Simulation summary

| Crystal | Symmetry | System | Theory | Remark | Result |
|---|---|---|---|---|---|
| hafnia | Pca21, #29 | H–C complex (H_i–C_O), charge 0, spin 1/2, on the O site with 3 Hf at a mean 2.10 Å, about C1 symmetry, nucleus: O with 3 Hf at 2.03 to 2.18 Å, 2.78 Å from the atom with the most spin | DD-PBE0 on HSE06 geometries | this charge is never the stable one; the electron may be partly the host's own | isotropic ¹⁷O hyperfine coupling a -11.0 MHz; axial ¹⁷O hyperfine coupling b (A∥ = a + 2b) -6.21 MHz; quadrupole coupling eQVzz/h of ¹⁷O 1.52 MHz; net spin on the atom (in its Voronoi cell) 0.040 electrons |
| monoclinic zirconium dioxide | - | Nb–La complex (NbZr–LaZr), charge -1, spin 1/2, about C1 symmetry, nucleus: O with 1 Zr at 2.02 Å, 1 Nb at 2.03 Å and 1 La at 2.41 Å, 2.03 Å from the atom with the most spin | r2SCAN on HSE06 geometries | in a test radical the isotropic part was over 25% off the all-electron value | isotropic ¹⁷O hyperfine coupling a 0.30 MHz; axial ¹⁷O hyperfine coupling b (A∥ = a + 2b) -3.51 MHz |